| Crystal | Symmetry | System | Functional | Result |
|---|---|---|---|---|
| In₂GaAlO₆ | R3 | +1.5% biaxial strain parallel to (112̄0) | DFT (PBEsol) | energy difference ΔE with respect to the unstrained lattice 4.097 meV per atom; mean in-plane stress (negative in compression) 4.252 GPa |
| InGa₂As₃ | Imm2 | +1.5% uniaxial strain parallel to [001] | SevenNet-0 (machine-learned potential) | energy difference ΔE with respect to the unstrained lattice 0.847 meV per atom; stress along the uniaxial loading direction (positive for tension) 0.727 GPa |